Computed values

O-site Cl dopant in amorphous InGaZnO (In/Ga/Zn = 2/2/1), substituting for O that had bonds to Ga (1.93 Å), In (2.09 and 2.15 Å) and Zn (2.15 Å), n-type limit (E_F at CBM), ½Cl₂ and ½O₂ reservoirs by HISS (remark: a learned potential made the glass; not checked against measurements; one site in one model) -> E_f (q = +1) 3.07 eV
NiSi₂ (Fm3̄m, #225), unsupported 2.18-nm-thick nanosheet with (111) faces, made, 21-atomic-layer slab, Si-terminated on both sides, unrelaxed spacing of 0.78 Å to the subsurface Ni layer by RPBE on rescaled r²SCAN geometries (remark: this method missed its lab check on elements' work functions) -> WF 4.47 eV
a-InGaZnO (In:Ga:Zn = 1:1:2), O atom (bonded to 2 In and 1 Ga; 3.50 Å from the defect) at interstitial H (charge +1; as a hydroxyl; nearest metals Zn at 2.3 Å, Ga at 2.4 Å, Ga at 2.7 Å, Zn at 2.9 Å and Zn at 3.1 Å) by r2SCAN (remark: not checked against measurements; a learned potential made the glass; includes a lasting rearrangement of the glass; without the cell's charged background, about 0.2 eV higher per unit of positive charge; with the core hole its sign may differ) -> O 1s XPS binding energy shift (initial-state approximation) referenced to the mean of all O sites in the defect-free film 0.44 eV, change in the atom's initial-state O 1s binding energy on introducing the defect 0.38 eV
reaction Ru(PhEt)(chd)* → Ru(cyclo[C(CH2CH2)CHCHCHCHCH])(chd)* + H* on Ru(10-15), PhEt: ethylbenzene, chd: 1,3-cyclohexadiene by rev-vdW-DF2 (remark: this method missed its lab check) -> E_TS relative to the gas-phase reactant -5.03 eV